DFT results

1. Cu/Cu(111), single adatom at an A-type step with alternating Cu and Si edge atoms: DFT (PBEsol) (remark: the same calculation in r2SCAN+rVV10 missed its lab check on barriers; the added element's arrangement is assumed) Ed on the upper terrace (hop mechanism) 0.092 eV, Ea for hopping along the step foot 0.445 eV, step-edge crossing barrier for a downward hop, referenced to the adatom at the upper edge 0.292 eV, Ehrlich-Schwoebel (ES) barrier, hopping mechanism, as descent saddle minus terrace saddle 0.247 eV, step-descent barrier by exchange, from the upper step edge 0.221 eV, Ehrlich-Schwoebel (ES) barrier, exchange mechanism, as descent saddle minus terrace saddle 0.176 eV
2. single Ru adatom at an A step (with a square microfacet), with Bi in every third site of its edge, of Ru(0001): DFT (PBEsol) (remark: the same calculation in r2SCAN+rVV10 missed its lab check on barriers; the adatom is metastable, as it's lower once it enters or rearranges the surface; functionals disagree on its spin; the added element's arrangement is assumed) Ed on the upper terrace (hop mechanism) 0.746 eV, Ea for hopping along the step foot 1.742 eV, step-edge crossing barrier for a downward hop, referenced to the adatom at the upper edge 1.024 eV, Ehrlich-Schwoebel (ES) barrier, hopping mechanism, as descent saddle minus terrace saddle 0.652 eV, step-descent barrier by exchange, from the upper step edge 0.405 eV, Ehrlich-Schwoebel (ES) barrier, exchange mechanism, as descent saddle minus terrace saddle 0.032 eV
3. one adsorbed Rh atom at a B-type step (triangular microfacet) of Rh(111) with an alternating Rh–Zn step edge: r2SCAN+rVV10 (remark: this method missed its lab check on barriers; the adatom is metastable, as it's lower once it enters or rearranges the surface; the slab's magnetism may be an artefact; the added element's arrangement is assumed) Ed on the upper terrace (hop mechanism) 0.208 eV, Ea for hopping along the step foot 0.544 eV, step-edge crossing barrier for a downward hop, referenced to the adatom at the upper edge 0.894 eV, Ehrlich-Schwoebel (ES) barrier, hopping mechanism, as descent saddle minus terrace saddle 0.763 eV, step-descent barrier by exchange, from the upper step edge 0.243 eV, Ehrlich-Schwoebel (ES) barrier, exchange mechanism, as descent saddle minus terrace saddle 0.112 eV